## YZn4Ga2 in Cmmm
r²SCAN results
E$_{f}$: -0.34 eV atom⁻¹

## orthorhombic SrNi$_{5}$P$_{2}$ in Immm
PET-OMat-S (machine-learned potential) results
E$_{f}$: -0.57 eV atom⁻¹

## hexagonal KZnP in P6$_{3}$/mmc
LDA results
E$_{f}$: -0.49 eV atom⁻¹

## monoclinic Mg$_{3}$ScRu$_{2}$Ir$_{2}$Zn$_{4}$ in Cm
PBEsol results
E$_{f}$: -0.24 eV atom⁻¹